Computed values

substrate-free Hf0.5Zr0.5O2 film 6 cation layers thick, cut parallel to the (100) plane of the antipolar Pbca crystal, indices for lattice parameters 10.0, 5.2 and 5.1 Å, cation planes alternately Hf and Zr, 2×1 slab, pristine surfaces | r²SCAN+rVV10 (remark: not checked against measurements; the k-mesh can miss a band edge) | mean IE of the two faces 8.07 eV | electron affinity χ (two-surface average) 3.91 eV | computed E_gap (counting any surface states) 4.15 eV
substrate-free HfO2 film 6 cation layers thick, cut parallel to the (100) plane of the antipolar Pbca crystal, hkl in the 10.0 × 5.2 × 5.0 Å cell setting, O → 2 Cl substitution at a coverage of 1 per 26 Å² on each surface | HSE06 on r²SCAN+rVV10 geometries (remark: this method missed its lab check; the k-mesh can miss a band edge) | ionization energy (IE) from the bulk VBM to the mean vacuum level of the two faces 9.82 eV
slab model of the orthorhombic Pca21 ZrO2 (011) surface (free-standing, 8 cation layers), polar axis [001], coverage of 4 H2O per 38 Å² on each face, with 1 H⁺ per 38 Å² shifted from the positive face to the negative face | r²SCAN+rVV10 (remark: not checked against measurements; some molecules are loosely bound and turn easily; sensitive to the arrangement of H; the k-mesh can miss a band edge) | ionization potential of the positively poled surface 7.02 eV | ionization potential of the negatively polarized surface 6.09 eV | depth of the conduction band minimum below the vacuum level of the positive polar face 2.61 eV | Eea (negatively polarised face) 1.67 eV | computed E_gap (counting any surface states) 4.41 eV
freestanding HfO2 membrane with (101) faces and 6 cation layers, derived from the tetragonal P42/nmc polymorph, indexed on a 3.6 × 3.6 × 5.2 Å cell, bare, doped with 1 Ce for Hf per 45 Å² cell, dopants in the outermost cation layer | one-shot HSE06 on r²SCAN+rVV10 orbitals and geometries (remark: not checked against measurements; the doped film is only metastable; the k-mesh can miss a band edge) | E_vac − E_VBM at the surface closest to the dopants 7.47 eV | ionization energy (IE) on the side opposite the dopants 7.90 eV | E_vac − E_CBM at the surface near the dopants 2.92 eV | electron affinity (E_vac − EC), far face 3.35 eV | computed E_gap (counting any surface states) 4.55 eV
6-cation-layer rutile (P42/mnm) SnO2(101) slab in vacuum, 27 Å² surface cell, 1 NH3 added to each of the top and bottom faces | r²SCAN+rVV10 (remark: not checked against measurements; sensitive to the arrangement of H; the k-mesh can miss a band edge) | mean IE of the two faces 5.13 eV | electron affinity χ (two-surface average) 3.41 eV | computed E_gap (counting any surface states) 1.72 eV
5-cation-layer rutile (P42/mnm) GeO2(100) slab in vacuum, pristine surface | r²SCAN+rVV10 (remark: the same calculation in HSE06 missed its lab check; the k-mesh can miss a band edge) | ionization energy (IE) from the bulk VBM to the mean vacuum level of the two faces 8.65 eV